We ran r²SCAN on the (11-20) surface of Ga4AlP5 in R3m (7.7 Å film) and found that its ionization energy is 5.7 eV. When Ni substituting for Li (site 1 of 2) in Li2TaNbO6 in R3 (1 in 8) is calculated with BLYP, the net spin moment of the cell is 1.001 μB and the largest spin moment on one atom is 1.171 μB. In the lab, Ti (P63/mmc) shows a work function of 4.1 eV (polycrystal, preferred literature value). We ran PBEsol on the (10-10) surface of α-Ti in P63/mmc (20.1 Å film) and found that its work function is 4.0 eV. We ran r²SCAN on Bi_S (site 1 of 4) in HgMg4ZnS4Se2 in No. 8 (1 of 8 replaced) and found that its substitution energy is 3.7 eV. We ran WC on the (11-20) surface of Sn2GeSeTe2 in P3m1 (8.7 Å film) and found that its electron affinity is 3.9 eV. When an atomically thin sheet of Mo2SeSTe2 is calculated with GLLB-SC, the hole mass (harmonic mean over directions) is 2.124 m_e. When the (11-20) surface of PbSiC2 in R3m (8.5 Å film) is calculated with PET-MAD-S 1.6 (machine-learned potential), the surface energy is 1.1 J/m2. We ran PBEsol on In2Te5 in No. 87 and found that its density is 6.195 g/cm³, its mean distance to the nearest neighbour is 2.856 Å, its lattice constant a is 7.987 Å, its lattice constant c is 7.292 Å and its mean distance from In to its 4 nearest neighbours is 2.829 Å. When neutral Ga_Te (site 2 of 2) in In5GaTe2Se4 in No. 156 (supercell of 36 atoms) is calculated with PBE+D3 (remark: doubtful), the net spin moment of the cell is 0.219 μB and the largest spin moment on one atom is 0.033 μB. We ran PBE on La4AlFe3O12 in No. 229 (remark: doubtful: the cell and its end members may not have kept one structure) and found that its energy of mixing from LaAlO3 and LaFeO3 in the Pm-3m structure is 25.39 meV/atom. When H_O in MnO2 in No. 102 (1 of 24 replaced) is calculated with PBE, the lattice constant a is 4.441 Å, the lattice constant c is 2.858 Å, the mean distance from the doped site to its 3 nearest neighbours is 1.926 Å and the change in volume per atom is 0.077 %. We ran PET-OMat-S+D3(BJ) (machine-learned potential) on a sheet of CuGaI4 in C2/m (1 layer) and found that its cleavage energy is 0.3 J/m2. We ran PBEsol on a neutral Cd interstitial in MgCdZn2O4 in P3m1 (32-atom cell) and found that its largest shift of a host atom is 1.057 Å. When Na2MgS2 in No. 115 is calculated with LAK, the volume is 24 Å³/atom. When SnSiO4 in No. 4 is calculated with PBE+D3 (remark: doubtful: it includes the strain energy of another functional's geometry), the energy of formation is -1.9 eV/atom. When SiO2 (P3121) is measured, the band gap is 9.0 eV (quartz, approximate). We ran PBE0@PBE on quartz (SiO2) in No. 152 and found that its computed band gap is 8.4 eV.